Simulation summary

According to r2SCAN+rVV10, an oxygen interstitial defect (O_i) in TaTe4 (P4/ncc) has an O binding energy (one added atom) of 1.24 eV, a ΔV on adding one O atom of 8.6 Å^3 and a change in total cell magnetisation on addition of one oxygen atom of 0.00 μB.
According to r²SCAN, a (100)-oriented surface of Al2Pd5Y (I4/mmm) has an electron work function of 4.31 eV.
At the DFT-LDA level, B2Nb3 (P4/mbm) shows a calculated density of 8.17 g/cm³, a decomposition energy (negative if stable) of -21 meV per atom and a total DOS at the Fermi energy of 0.29 per eV per atom. In the lab, B2Nb3 (P4/mbm) shows a density of 7.95 g/cm³ (tetragonal, theoretical density).
At the r2SCAN+rVV10 level, TiBi (P4/nmm) shows a calculated density of 8.80 g/cm³, a decomposition energy (negative if stable) of 38 meV per atom, an E_coh of 3.96 eV/atom and a total DOS at the Fermi energy of 0.67 per eV per atom.